First-principles data

| Compound | Symmetry | Case | Functional | Remark | Result |
|---|---|---|---|---|---|
| AlH(CH₃)₂Cl(ads) → AlH(CH₃)₂(ads) + Cl(ads) on RhAl(110) with mixed Al/Rh termination | - | - | RPBE//rev-vdW-DF2 | this method puts whole depositions too far uphill; a bond is so stretched that an adsorbate may be little more than its pieces | energy of reaction with all species adsorbed separately -0.02 eV |
| CH₃NC(CH₃)N(ads) → CH₃NC(CH₂)N(ads) + H(ads) on Al-terminated RuAl(100) | - | - | r²SCAN+rVV10//rev-vdW-DF2 | the same calculation in rev-vdW-DF2 missed its lab check; the program warned about an electronic state | intrinsic activation energy of the surface step, from the adsorbed reactant 1.25 eV |
| intermediate in the gas-phase exchange of ligands between NbF₅ and TiCl₄ to give NbClF₄ and TiCl₃F | - | spin singlet, original and newly formed bonds coexisting | ωB97M-V//ωB97X-D3(BJ) | not checked against measurements | enthalpy change from the free reactants at 298 K -36.4 kJ/mol |
| a-InGaZnO (In:Ga:Zn = 5:1:3) | - | O atom (bonded to 3 In and 1 Zn at 2.05 to 2.48 Å), defect-free, melt-quenched sample 4 | r²SCAN with semicore states | such values missed their lab check; a learned potential made the glass | oxygen-17 quadrupolar coupling C_Q 2.35 MHz |
| HfF₄ (100) | - | ligand transfer F* + SiHCl(CH3)2 → Cl* + SiHF(CH3)2, which hands Cl to a top Hf atom (originally bonded to 6 F), 1.52 nm² surface cell | transition-state theory on RPBE//r²SCAN+rVV10 | r2SCAN+rVV10 missed its lab check on barriers | log10 r (r in s⁻¹ per free site) from the gas phase at 1 Torr, 150 °C -13.0; log10 r (r in s⁻¹ per free site) from the gas phase at 1 Torr, 250 °C -10.5; log10 r (r in s⁻¹ per free site) from the gas phase at 1 Torr, 350 °C -8.8 |
| (100)-oriented Si₀.₅Ge₀.₅ with every surface dimer passivated as Si–OH and Ge–H, on alternate sides of the dimer row | - | etch step (*Ge)(*GeH)(*Si)Si(OH) + HF(g) + H2O(g) → (*GeH)(*Si)SiF(OH) + *GeH + H2O(g) (HF breaking the Si-Ge back bond, with H2O as the proton's relay), scission of the 2.39 Å bond at the Si center initially coordinated by one O (1.66 Å), one Si (2.36 Å) and two Ge (2.39, 2.47 Å), 1.22 nm² cell | r²SCAN+rVV10 | one random arrangement of the alloy | change in the slab's outward dipole per simulation cell on going from the unreacted surface to the saddle point -0.29 e Å; Hirshfeld partial charge on the reacting germanium in the transition state 0.03 e; Hirshfeld partial charge on the reacting silicon in the transition state 0.23 e; Hirshfeld partial charge on the reacting fluorine in the transition state -0.28 e; Hirshfeld partial charge on the reacting oxygen in the transition state -0.22 e; post-reaction outward dipole of the simulation cell minus that of the pre-reaction surface (any gas-phase product excluded) -0.08 e Å |
| the reaction TiCl4* + SiCl3* → TiCl3* + SiCl4* on Si-terminated C49-TiSi2(021) (axes a < c < b) | - | - | harmonic transition-state theory on optB88-vdW//rev-vdW-DF2 | the same calculation in rev-vdW-DF2 missed its lab check on barriers; the path may rise further; only an estimate, as no saddle converged; further bonds break past the saddle | base-10 logarithm of the per-site forward rate constant in s⁻¹ at 200 °C and unit coverages 12.1; base-10 logarithm of the per-site forward rate constant in s⁻¹ at 300 °C and unit coverages 12.1; base-10 logarithm of the per-site forward rate constant in s⁻¹ at 400 °C and unit coverages 12.1 |
| one extra La atom in amorphous SiC:H containing 42% H | - | averaged over the lowest-energy site in each cell | r²SCAN+rVV10 on r²SCAN geometries | not checked against measurements; the glass is a bond-switching model; charge or spin leaves the guest in some cells | (+/0) charge transition level above the VBM 1.96 eV |
| α-Al2O3 | R-3c | C on O's site next to a vacancy of O, charge -1, spin 1/2, about C1 symmetry, nucleus: Al with 5 O at 1.85 to 1.99 Å, 3.27 Å from the atom with the most spin | PBEsol on HSE06 geometries | the isotropic part lacks core polarization | isotropic component of the aluminum-27 hyperfine interaction 213 MHz; ²⁷Al anisotropic hyperfine constant b (A∥ = a + 2b) 11.4 MHz |
| gaseous RhOF2 | - | name: difluorooxorhodium | ωB97M-V//ωB97X-D3(BJ) | a ground state's spin is unsure | energy change of the cation on relaxation from the neutral geometry -0.26 eV |
| a free-standing (110) film of 8 cation layers cut from polar orthorhombic (Pca21) Hf0.5Zr0.5O2 | - | polar axis c, Hf and Zr in alternate planes, at +3% biaxial strain, bare | r²SCAN+rVV10 | not checked against measurements | d_1,2 (cation layers numbered from the surface, mean of both surfaces) 1.205 Å; d_2,3 (cation layers numbered from the surface, mean of both surfaces) 2.248 Å; d_3,4 (cation layers numbered from the surface, mean of both surfaces) 1.410 Å; d_4,5 (cation layers numbered from the surface, mean of both surfaces) 2.143 Å |
| gas-phase dissociation ZrCl2(NEtMe)⁺ (rearranged) → ZrCl2 + NEtMe⁺ (rearranged) | - | - | ωB97M-V//ωB97X-D3(BJ) | not checked against measurements | 0 K dissociation energy 2.68 eV |
| AsH3 adsorbed on Si(100)-(2×1), with one NH2 and one H on each dimer, and every NH2 on the same side of the row | - | coverage 0.85 per nm², intact | RPBE-D3//r²SCAN+rVV10 | not checked against measurements | E_ad (negative values indicate attraction to the surface) -0.20 eV |
| non-crystalline Si₃N₄ with 4.3 surface NH₂ and 4.3 surface NH per square nanometer | - | reaction Ru(tmm)(CO)3 → Ru(tmm)(CO)2* + CO (Ru(tmm)(CO)3 = tricarbonyl(trimethylenemethane)ruthenium) at a full inhibitor layer of dichlorodimethylsilane (bound by SiMe2Cl2 + H* → SiC2H6Cl* + HCl; 2.6 per nm²), less one molecule per cell,, 1.16 nm² supercell | HSE06-D3(BJ)//r²SCAN+rVV10 | not checked against measurements; an unconfirmed saddle; its edge-sharing tetrahedra may be unusually reactive; one patch of a glass that a learned potential made; the slab has a lower form | apparent barrier (transition state vs. separated reactants) 1.24 eV; transition-state energy relative to the adsorbed state 1.86 eV; shift of the transition-state energy by the inhibitor, inhibited less uninhibited surface, each at its best site 0.40 eV |
| W (110), bare | - | reaction C5H13O2Si* → C3H7* + C2H6O2Si* at a full inhibitor layer of trimethoxy(propyl)silane (bound by Si(nPr)(OMe)3 → SiC5H13O2* + CH2O* + ½ H2; 2.0 per nm²), 1.48 nm² supercell | transition-state theory on r²SCAN+rVV10 | this method missed its lab check on layers' densities and losses; an unconfirmed saddle; the product can fall back, so it assumes a further step that takes 1 s; the products may lie far above their lowest places; with estimated vibrations | log10(r_net / s⁻¹) per site at 150 °C, competing reactions neglected -13.0; log10(r_net / s⁻¹) per site at 250 °C, competing reactions neglected -10.5; log10(r_net / s⁻¹) per site at 350 °C, competing reactions neglected -8.8; log10(r_net / s⁻¹) per site at 450 °C, competing reactions neglected -7.6 |
| fluorinated monoclinic HfO₂(-111) with a surface F density of 18.3 × 10¹⁴ cm⁻² | - | surface F atom (bonded to Hf; 0.5 Å below the adsorbate-free surface's top heavy atom) beside intact adsorbed RuO4, adsorbed at an areal density of 0.76/nm² | r²SCAN ΔSCF on r²SCAN+rVV10 geometries | its lab check passed, but had no case like this; the surface is metastable, as it has a lower form; a bond of the surface opens | F 1s XPS binding energy referred to the vacuum level of the surface before adsorption and calibrated to a single measured peak 691.16 eV |